Computed values

Rb₂AgSrI₅ (space group Cmc2₁, no. 36) by r²SCAN+rVV10 -> number of electrons in occupied 4p states per Rb atom 6.0, centre of gravity of the occupied Rb 4p states with respect to the top of the valence band -10.27 eV, number of electrons in occupied 4d states per Ag atom 9.9, centre of gravity of the occupied Ag 4d states with respect to the top of the valence band -2.78 eV, number of electrons in occupied 5p states per I atom 5.7, centre of gravity of the occupied I 5p states with respect to the top of the valence band -1.71 eV
C₁₅H₁₆AlN₃O (space group P1̄, no. 2) by r²SCAN+rVV10 -> number of electrons in occupied 2p states per C atom 2.9, centre of gravity of the occupied C 2p states with respect to the top of the valence band -4.61 eV, number of electrons in occupied 2p states per O atom 4.7, centre of gravity of the occupied O 2p states with respect to the top of the valence band -5.00 eV
La₂Ir₂Al₃ (space group C2/m, no. 12) by r²SCAN -> number of electrons in occupied 3p states per Al atom 2.1, occupied Al 3p band center relative to the Fermi level -3.17 eV
Ta₄V₂Ga₃C₃ (space group C2/c, no. 15) by r²SCAN -> number of electrons in occupied 5d states per Ta atom 3.9, occupied Ta 5d band center relative to the Fermi level -3.67 eV, number of electrons in occupied 3d states per V atom 3.9, occupied V 3d band center relative to the Fermi level -2.56 eV, number of electrons in occupied 4s states per Ga atom 1.1, occupied Ga 4s band center relative to the Fermi level -6.89 eV